First-principles data

zinc-blende GaSb (space group F-43m), C on Sb's site, charge -1 by DFT (PBEsol) => C–Ga distance to the 4 nearest Ga neighbors 2.09 Å
zinc-blende gallium phosphide, phosphorus-site carbon (CP), q = -1 by DFT (PBEsol) => C–Ga distance to the 4 nearest Ga neighbors 2.04 Å, k_stretch(C–Ga) for the 4 nearest Ga atoms 7.4 eV/Å²